cobalt monophosphide [P-6m2]
functional: r2SCAN
density of states within about 0.2 eV of the Fermi level: 0.710 states/eV per atom
mean Fermi velocity: 3.925 10⁵ m/s
energy relative to the Pnma structure: 265.5 meV/atom

AuGaO2 [P4mm]
functional: LDA
density of states within about 0.2 eV of the Fermi level: 0.339 states/eV per atom
mean Fermi velocity: 2.262 10⁵ m/s

rock-salt InN [Fm-3m]
functional: rVV10
density of states within about 0.2 eV of the Fermi level: 0.042 states/eV per atom
energy relative to the wurtzite structure: 220.4 meV/atom

elemental bismuth [Pmma], relaxed from Pmma
functional: PBE
remark: doubtful
density of states within about 0.2 eV of the Fermi level: 0.531 states/eV per atom

Ni3PdInBi [P3m1]
functional: LDA (VWN)
density of states within about 0.2 eV of the Fermi level: 0.643 states/eV per atom

AlWN2 [Imm2]
functional: AM05
density of states within about 0.2 eV of the Fermi level: 0.316 states/eV per atom
mean Fermi velocity: 3.870 10⁵ m/s

ZrTi2N3 [I4/mmm], -4.5% axial strain in the [100] direction
functional: PBEsol
density of states within about 0.2 eV of the Fermi level: 0.369 states/eV per atom
energy relative to the unstrained cell: 29.84 meV/atom
uniaxial stress, positive in tension: -20.66 GPa

1T-FeCl2 [P-3m1], -3% biaxial strain in the (0001) plane, other dimensions held
functional: rev-vdW-DF2
density of states within about 0.2 eV of the Fermi level: 0.706 states/eV per atom
mean Fermi velocity: 1.701 10⁵ m/s
spin polarisation near the Fermi level: -100 %
largest spin moment on one atom: 3.478 μB
energy relative to the unstrained cell: 13.10 meV/atom
mean in-plane stress, positive in tension: -3.363 GPa
experimental value: unstrained FeCl2 (hexagonal, R-3m): ordered moment = 4.4 μB (for Fe, neutron diffraction)

MgCd2 [C2/m], ε_biax = -1% in the (001) plane
functional: PBE
density of states within about 0.2 eV of the Fermi level: 0.275 states/eV per atom

PtNiGeSi [P21/m], +1.5% axial strain in the [010] direction
functional: AM05
density of states within about 0.2 eV of the Fermi level: 0.366 states/eV per atom
energy relative to the unstrained cell: 1.125 meV/atom
uniaxial stress, positive in tension: 1.480 GPa

Co3SeSi2S [R3m]
functional: PBEsol
density of states within about 0.2 eV of the Fermi level: 0.637 states/eV per atom
spin polarisation near the Fermi level: 6.10 %
largest spin moment on one atom: 0.104 μB

Ag3In4 [I4/mmm], -0.75% axial strain in the [001] direction
functional: PBEsol
density of states within about 0.2 eV of the Fermi level: 0.328 states/eV per atom